CsLaS2 in P63/mmc by PBEsol+SOC => calculated Eg 2.39 eV
SiSeS in Pm by HSE06+D3 => calculated Eg 3.42 eV